DFT results

Crystal; Symmetry; Case; Functional; Calculated band gap [eV]; experiment
trigonal MgSe₃Zn₂; P3m1; -; r2SCAN; 2.11; -
L21 AlHfRh₂; -; -; optB88-vdW; 0.00; -
tetragonal CaMgPb; P4/nmm; at 2 GPa; LDA (VWN); 0.00; -
CoI3; R-3; at 4.5 GPa; r²SCAN+rVV10; 0.60; -
η-AuSn4; Ccce; -0.8% biaxial strain in the (010) plane; HISS+SOC; 0.00; -
Pb2GeSn; Pmm2; -; LDA; 0.00; -
Ag3Mg2BiO6; C2/m; on the lattice of Na3Mg2BiO6; r²SCAN-L; 0.00; -
tetragonal LaOY₂Zr; P4/mmm; -; PBEsol+SOC; 0.00; -
InGeO3; P-31m; -; LDA; 1.43; -
orthorhombic AgGe; Cmcm; -; LDA; 0.00; -
B1 PbS; -; -; HSEsol; 0.70; band gap 0.41 eV (cubic, 298 K)
Sc3InS6; R3; -; HSE06; 2.43; -
tetragonal CuHgNaSe₄Sn; I4̄; +1.2% biaxial strain in the (110) plane; PBEsol; 0.00; -
trigonal Al₂LaPt₂Zn; P3̄m1; -; r2SCAN; 0.00; -
NbVCN; P-6m2; -; HSE12s; 0.00; -
CdInAlO4; Imma; -; r²SCAN+D3(BJ)-ATM; 2.08; -
orthorhombic BrClLuScSe₂; Pmm2; -; TASK; 2.43; -
rhombohedral La₆MoO₁₂; R3̄; -0.75% biaxial strain in the (10-10) plane; HSEsol; 3.67; -
hexagonal Ga₂PdPtZr₂; P6̄m2; -; r2SCAN; 0.00; -
Ti2VSn; P4/mmm; -; r²SCAN+rVV10; 0.00; -
trigonal ordered Hf₁.₅Ti₀.₅CSi; P3m1; -; r²SCAN+rVV10; 0.00; -
orthorhombic CN₃Ti₃V; Pmm2; -; PBEsol; 0.00; -
triclinic In₅Sb₃SnTe; P1; -2.4% uniaxial strain along [010]; HSE06; 0.23; -
orthorhombic ordered YSc₀.₅In₀.₅N₂; Cmmm; at 5 GPa; DD-RSH-CAM; 1.91; -